First-principles data

formula & space group & system & theory & result \\
\hline
MoNdO4Br & P-1 & point defect Se_{Br}, Wyckoff site 2i, x = 0.24, y = 0.03, z = 0.48 & r²SCAN with HSE06 band edges & no. of unpaired electrons for defect charge +2 1; no. of unpaired electrons for defect charge +1 0.00; no. of unpaired electrons for defect charge 0 1; no. of unpaired electrons for defect charge -1 0.00 \\
La5N4F & Immm & (013) surface, ending in half a plane of F over La & r2SCAN & direction-averaged surface stress (tensile positive) -0.6 N/m \\
RhMgF6(0001) surface & R-3 & terminated by half a layer of Mg over 3 F & r2SCAN & outward relaxation of surface Mg atoms relative to the slab center -2.11 Å \\
RbTl2CuO2 & Pnnm & - & r²SCAN+rVV10 & Cu–O nearest-neighbor distance 1.79 Å; Tl–O nearest-neighbor distance 2.36 Å; Rb–O nearest-neighbor distance 2.84 Å \\